Simulation summary

dication [Hg(C2H7NO)2]²⁺ in water, roughly seesaw, singlet, ligand bound by 2 alcohol OH and 2 amine N, protonated at coordinated alcohol O ×2; ligand, in any protonation state: ethanolamine; ωB97M-V/SMD//B3LYP-D4 with no outer waters; Wiberg bond order between mercury and the ligand's amine nitrogen 0.40